DFT results

Q: What does DFT-r2SCAN give for an O atom (of a hydroxyl; neighbours Ga at 1.85 Å (which has 4 O), In at 2.15 Å (3 O); H at 0.998 Å; 1.0 Å from the defect) at interstitial H (charge -1; as a hydroxyl; nearest metals Ga at 2.5 Å, Zn at 2.5 Å, In at 2.7 Å, Zn at 3.0 Å and In at 3.1 Å) in low-density a-InGaZnO4 (ρ = 5.24 g/cm³) (remark: not checked against measurements; a learned potential made the glass; it may ionize in a larger cell; metals trap two of the electrons, and in HSE06 such forms are almost never as stable as charge +1; includes a lasting rearrangement of the glass; without the cell's charged background, about 0.2 eV higher per unit of positive charge; with the core hole its sign may differ)?
A: The initial-state oxygen 1s core-electron binding energy minus its mean value in the film without defects is 0.05 eV and the initial-state oxygen 1s core-electron binding energy minus that of the same atom without the defect is 0.29 eV.